Computed values

Calculations on a neutral Rh vacancy (4-fold site) in Sr2Rh3AgSb4 [P-4m2] (30-atom cell, from the pure elements) with HSE06 (remark: doubtful: it includes the strain energy of another functional's geometry) yield a formation energy E_f of 0.6 eV.
With PET-MAD-S 1.6+D3(BJ) (machine-learned potential), we obtain for In4Te3S [Pm] (remark: doubtful: it relaxed to a cell whose proportions differ from the given one's by over 8%) a Debye temperature ΘD from the average sound velocity of 181.6 K.
With PBEsol, we obtain for Zr substituting for Hf (site 2 of 3) in Hf3TaN4 [Pmm2] (1 in 12) an electronic DOS in a window of about ±0.4 eV centered on the Fermi energy of 0.312 states/eV per atom.
With r²SCAN, we obtain for substitutional tin on the arsenic site (SnAs) (site 1 of 3) in Al6PAs5 [C222] (sublattice concentration 1/10) a substitution energy of 2.8 eV.